Computed values

Formula; Space group; Case; Method; Result
La3Y3ScSe8; R-3m; -; WC; density of states within about 0.4 eV of the Fermi level 0.520 states/eV per atom
(11-20)-oriented LiBaAlF6 surface; P312; film thickness 5.1 Å; DFT-HSE06; calculated band gap 8.16 eV
La2SbTe3; P4/nmm; phosphorus incorporated on the tellurium sublattice (site 1 of 3), doped with 8.33% phosphorus; r2SCAN+D4; density of states within about 0.4 eV of the Fermi level 0.244 states/eV per atom
Ge13SiC2; P1; Pb substituting for Ge (site 2 of 13), 1 in 26; DFT-r2SCAN; "lattice constant a 3.841 Å; lattice constant b 6.653 Å; lattice constant c 13.08 Å; mean distance from the doped site to its 2 nearest neighbours 2.444 Å; change in volume per atom 2.241 %"